Computed values

Crystal & Case & Functional & Remark & Result \\
\hline
dissociation of adsorbed SiHI into adsorbed SiI and H on the Co/Si-terminated CoSi$_2$(110) surface & - & optB88-vdW//rev-vdW-DF2 & the same calculation in rev-vdW-DF2 missed its lab check & activation energy from the adsorbed reactant 0.30 eV \\
surface reaction HCHO_ads → HCO_ads + H_ads on Mo(110) with 10.7 × 10¹⁴ cm⁻² of preadsorbed O & 1.12 nm² cell & optB88-vdW//rev-vdW-DF2 & the same calculation in rev-vdW-DF2 missed its lab check on clean surfaces' barriers; the layer has a lower arrangement that the search missed & activation energy from the adsorbed reactant 0.87 eV; coverage-induced shift of the transition-state energy from its clean-surface value, both relative to the gas phase 0.84 eV \\
Si$_3$H$_8$(ads) → SiH$_3$SiH$_2$SiH$_2$(ads) + H(ads) on Si-terminated TaSi$_2$(10$\bar{1}$2), N(CH$_3$)$_2$-precovered at 3.9 nm⁻² & 1.53 nm² cell & r²SCAN+rVV10//rev-vdW-DF2 & the same calculation in rev-vdW-DF2 missed its lab check on clean surfaces' barriers; an adsorbed state may be short-lived; it may split as it lands; the surface itself rearranges; the layer rearranges into a higher form than its reference, and a lower one may exist & activation energy from the adsorbed reactant 0.27 eV \\
reaction IrCp(CO)2* → IrCp(CO)* + CO* on Ir(211) precovered with 1.6 (Cp) per nm² & 1.82 nm² cell & r²SCAN+rVV10//rev-vdW-DF2 & the same calculation in rev-vdW-DF2 missed its lab check on clean surfaces' barriers & activation energy from the adsorbed reactant 0.05 eV; energy of the activated complex relative to the reactant in the gas phase -5.11 eV; coverage-induced shift of the transition-state energy from its clean-surface value, both relative to the gas phase 0.34 eV \\
the reaction CH2CHCH2O* → CH2CHCH2* + O* on Ni(111) & - & RPBE//rev-vdW-DF2 & - & activation energy from the adsorbed reactant 0.50 eV \\
reaction Rh(acac)(cod)* → Rh(cyclo[CH2CH2CHCHCH2CHCHCH])(acac)* + H* on Rh(111) precovered with 5.7 CO per nm² & 1.57 nm² cell, acac: acetylacetonate, cod: 1,5-cyclooctadiene & r²SCAN+rVV10//rev-vdW-DF2 & the same calculation in rev-vdW-DF2 missed its lab check on clean surfaces' barriers; the slab's lower magnetic state isn't used & activation energy from the adsorbed reactant 0.70 eV; coverage-induced shift of the transition-state energy from its clean-surface value, both relative to the gas phase -0.38 eV \\
reaction Al(N(CH3)2)2(Cp)* → Al(N(CH3)2)2* + (Cp)* on Al/Cu-terminated η2-CuAl(001) (axes b < c < a) & - & optB88-vdW//rev-vdW-DF2 & the same calculation in rev-vdW-DF2 missed its lab check; an adsorbate's ring lies on the surface, and has nearly left its metal; the barrier may be too low, as DFT didn't follow the whole path & activation energy from the adsorbed reactant 0.85 eV \\
dissociation of adsorbed Si$_3$H$_8$ into adsorbed SiH$_3$SiH$_2$ and SiH$_3$ on the Co/Si-terminated CoSi(100) surface bearing 1.3 N,N'-diisopropylacetamidinate (iPr-amd) per nm² & 1.56 nm² cell, iPr-amd: N,N'-diisopropylacetamidinate & RPBE//rev-vdW-DF2 & an adsorbate has partly split; an adsorbed state may be short-lived; it may split as it lands & activation energy from the adsorbed reactant 0.46 eV \\
Ru(0001) surface step CH$_3$CH(CH$_3$)OH(a) → CH$_3$CH(CH$_2$)OH(a) + H(a) (1.9 MeCp/nm² preadsorbed) & 1.59 nm² cell & optB88-vdW//rev-vdW-DF2 & the same calculation in rev-vdW-DF2 missed its lab check on clean surfaces' barriers & activation energy from the adsorbed reactant 0.88 eV \\
reaction Si2H6* → SiH3SiH2* + H* on Si-terminated PtSi(011) (axes b < a < c) precovered with 3.8 CH3 per nm² & 1.58 nm² cell & r²SCAN+rVV10//rev-vdW-DF2 & the same calculation in rev-vdW-DF2 missed its lab check on clean surfaces' barriers & activation energy from the adsorbed reactant 0.25 eV; reverse E$_a$ relative to isolated adsorbed products 1.82 eV; coverage-induced shift of the transition-state energy from its clean-surface value, both relative to the gas phase -0.02 eV \\
bond cleavage in SiF$_3$N(CH$_3$)$_2$* to yield N(CH$_3$)$_2$* and SiF$_3$* on the Si-terminated HfSi(210) slab (bulk cell with b < c < a) & - & rev-vdW-DF2 & this method missed its lab check; DFT didn't follow the whole path & activation energy from the adsorbed reactant 0.46 eV; energy of the activated complex relative to the reactant in the gas phase -0.45 eV \\
the reaction (Cp)* → cyclo[CCHCHCHCH]* + H* on Sc/Si-terminated ScSi(010) (axes c < a < b) & - & optB88-vdW//rev-vdW-DF2 & the same calculation in rev-vdW-DF2 missed its lab check & activation energy from the adsorbed reactant 1.62 eV \\
SiHF(a) → SiH(a) + F(a) on the Pt(111) facet & - & optB88-vdW//rev-vdW-DF2 & the same calculation in rev-vdW-DF2 missed its lab check; the saddle has no imaginary mode on a rigid slab & activation energy from the adsorbed reactant 1.81 eV \\
surface reaction Ni(CH$_3$N(CH$_3$)CH$_2$CHN(CH$_3$)CH$_3$)Cl$_2$(ads) → NiCl$_2$(ads) + CH$_3$N(CH$_3$)CH$_2$CHN(CH$_3$)CH$_3$(ads) on NiAl(110) with mixed Al/Ni termination & - & RPBE//rev-vdW-DF2 & - & activation energy from the adsorbed reactant 0.09 eV \\
the reaction SiBrN(CH3)2* → N(CH3)2* + SiBr* on Si-terminated Mo5Si3(110) & - & r²SCAN+rVV10//rev-vdW-DF2 & the same calculation in rev-vdW-DF2 missed its lab check & activation energy from the adsorbed reactant 0.99 eV \\
the reaction SiH2I2* → SiH2I* + I* on Si-terminated tetragonal MoSi2(112) precovered with 9.7 CO per nm² & 1.24 nm² cell & optB88-vdW//rev-vdW-DF2 & the same calculation in rev-vdW-DF2 missed its lab check on clean surfaces' barriers; the surface itself rearranges; the layer rearranges into a lower form than its reference; an adsorbed state may be short-lived; the layer has a lower arrangement that the search missed; the barrier may be too high, as the path starts above the reactants' lowest state; counts from the reactant's rearranged layer; the top may be too high, as its layer is in a higher form than the reactant's; may include a further rebuilding of the surface & activation energy from the adsorbed reactant 2.07 eV \\